Computed values

bilayer of MoSSe (Se-Mo-S from the bottom) on MoSe2 in AbA AbA stacking, registry given bottom first, anions in caps, strained to a shared lattice constant a
functional: HSE06-D3(BJ) on r²SCAN+rVV10 geometries
remark: not checked against measurements
electrostatic potential difference (vacuum above minus vacuum below): -767.4 mV

AbBcA BaCcB structure of bilayer α-In₂Se₃ with octahedral sides in and tetrahedral sides out, biaxially strained by -2%, stacking written from the bottom layer up, anion sites capitalized
functional: HSE06-D3(BJ) on r²SCAN+rVV10 geometries
remark: not checked against measurements; a layer's own planes slip at some shifts, so it may keep its form only by symmetry
electrostatic potential difference (vacuum above minus vacuum below): 13.4 mV

parallel bilayer of SnS2 on GaS in AbbA AbC stacking, registry given bottom first, anions in caps, strained to a shared lattice constant a
functional: HSE06-D3(BJ) on r²SCAN+rVV10 geometries
remark: not checked against measurements
electrostatic potential difference (vacuum above minus vacuum below): -10.8 mV

AbC BcA-stacked parallel HfS₂-on-ZrS₂ heterobilayer, registry given bottom first, anions in caps, strained to a shared lattice constant a
functional: HSE06-D3(BJ) on r²SCAN+rVV10 geometries
remark: not checked against measurements
electrostatic potential difference (vacuum above minus vacuum below): 7.8 mV

bilayer of WSSe (S-W-Se from the bottom) on MoSSe (Se-Mo-S from the bottom) in AbA CbC stacking, registry given bottom first, anions in caps, strained to a shared lattice constant a
functional: rev-vdW-DF2
remark: not checked against measurements
electrostatic potential difference (vacuum above minus vacuum below): 20.0 mV
in-plane rigid-layer mode frequency: 15.8 cm⁻¹
rigid-layer compressional mode frequency: 28.3 cm⁻¹

antiparallel ZrSe₂/GaSe heterobilayer with AbbA CbA stacking (ZrSe₂ on top), registry given bottom first, anions in caps, strained to a shared lattice constant a
functional: HSE06-D3(BJ) on r²SCAN+rVV10 geometries
remark: not checked against measurements
electrostatic potential difference (vacuum above minus vacuum below): -47.0 mV

5-layer stack of BN in Ab Ca Bc Cb Ba stacking, anion positions in capital letters, lowest atomic plane first
functional: HSE06-D3(BJ) on r²SCAN+rVV10 geometries
remark: not checked against measurements
electrostatic potential difference (vacuum above minus vacuum below): -117.8 mV
out-of-plane 2D polarization (positive upward): -1.043 pC/m

antiparallel bilayer of boron phosphide on MoS2 in AbA Cb stacking, registry given bottom first, anions in caps, strained to a shared lattice constant a
functional: rev-vdW-DF2
remark: not checked against measurements
electrostatic potential difference (vacuum above minus vacuum below): 304.1 mV
in-plane rigid-layer mode frequency: 30.8 cm⁻¹
rigid-layer compressional mode frequency: 60.2 cm⁻¹

parallel bilayer of MgCl2 on H-MoTe2 in AbA BcA stacking, registry given bottom first, anions in caps, strained to a shared lattice constant a
functional: optB86b-vdW
remark: not checked against measurements
electrostatic potential difference (vacuum above minus vacuum below): 177.5 mV
in-plane rigid-layer mode frequency: 16.9 cm⁻¹
rigid-layer compressional mode frequency: 34.7 cm⁻¹

bilayer of WSSe (Se-W-S from the bottom) on MoSe2 midway between AbA BaB and AbA CbC stacking, registry given bottom first, anions in caps, strained to a shared lattice constant a
functional: optB86b-vdW
remark: not checked against measurements
electrostatic potential difference (vacuum above minus vacuum below): -682.4 mV

a bilayer of GaSe-type In2SSe (Se-In-In-S from the bottom) on InSe in AbbA BccB stacking, sites lettered from the bottom, anions in capitals, strained to a common lattice
functional: rev-vdW-DF2
remark: not checked against measurements
electrostatic potential difference (vacuum above minus vacuum below): -244.8 mV
in-plane rigid-layer mode frequency: 13.1 cm⁻¹
rigid-layer compressional mode frequency: 23.8 cm⁻¹

AbA BcB-stacked WSe₂ bilayer at 0° twist, biaxially strained by -2%, stacking written from the bottom layer up, anion sites capitalized
functional: HSE06-D3(BJ) on r²SCAN+rVV10 geometries
remark: not checked against measurements
electrostatic potential difference (vacuum above minus vacuum below): -37.8 mV